1. ZrTaCu [P4/nmm]: r2SCAN bulk modulus 143 GPa
2. Y8P3Te3Se [R-3m]: r2SCAN+rVV10 bulk modulus 73 GPa
3. (VO)2(SeO3)2·5H2O [C2/c]: r2SCAN+U+rVV10 bulk modulus 38 GPa
4. Ag3Sn [Pmm2]: r2SCAN bulk modulus 84 GPa
5. potassium metaborate [R-3c]: r2SCAN bulk modulus 38 GPa
6. WFe2Rh5 [I4/mmm]: r2SCAN bulk modulus 255 GPa
7. NH4GdP4O12 [C2/c]: r2SCAN bulk modulus 38 GPa
8. Sc6HfS8 [Fm-3m]: r2SCAN bulk modulus 95 GPa
9. MnAuF6 [C2/c]: r2SCAN+U bulk modulus 37 GPa
10. Sr2AgZn [P2_1/m]: r2SCAN bulk modulus 28 GPa
11. C12H8FN3 [P-1]: r2SCAN+rVV10 bulk modulus 14 GPa
12. UWB4 [Pbam]: r2SCAN bulk modulus 241 GPa
13. HfTiPdAg [P4mm]: r2SCAN bulk modulus 130 GPa
14. SrPd2InGe [P4/nmm]: r2SCAN bulk modulus 85 GPa
15. Sr5In9 [R-3m]: r2SCAN bulk modulus 38 GPa
16. MgRu2Sn [Fm-3m]: r2SCAN bulk modulus 174 GPa
17. CaLa2F8 [C2/m]: r2SCAN bulk modulus 88 GPa
18. ZrNi9Al2 [P4/mmm]: r2SCAN bulk modulus 197 GPa
19. Pd20Sb7 [R-3]: r2SCAN bulk modulus 153 GPa
20. RbSn [I4_1/acd]: r2SCAN bulk modulus 13 GPa
21. Sc3HfAs4 [Cmmm]: r2SCAN bulk modulus 102 GPa
22. TiV6Al2 [C2/m]: r2SCAN bulk modulus 127 GPa
23. Mg15Ag [P-6m2]: r2SCAN bulk modulus 42 GPa
24. TiV2Fe [Immm]: r2SCAN bulk modulus 199 GPa
25. Ba4PdPt3 [Pmm2]: r2SCAN bulk modulus 43 GPa
26. RhOF [Pmmn]: r2SCAN+rVV10 bulk modulus 91 GPa
27. Mg6MnS8 [Fm-3m]: r2SCAN bulk modulus 71 GPa
28. Ni2Mn3W(PO4)6 [P1]: r2SCAN+U bulk modulus 110 GPa
29. Ti4FeRh [P4/mmm]: r2SCAN bulk modulus 130 GPa
30. Ba2Cu6As5 [I4/mmm]: r2SCAN bulk modulus 69 GPa
31. BaPt4Al6 [P-6m2]: r2SCAN bulk modulus 134 GPa
32. Ag6Al [I4/mmm]: r2SCAN bulk modulus 105 GPa